Computed values

At the DFT (PBEsol) level, Al1 Cu2 S3 Se1 Tl1 (space group P1, no. 1) shows a ΔE$_{f}$ of -0.50 eV per atom.

According to DFT (PBEsol), LaSc2Mg3 (space group P4/mmm) has a ΔE$_{f}$ of -0.04 eV per atom.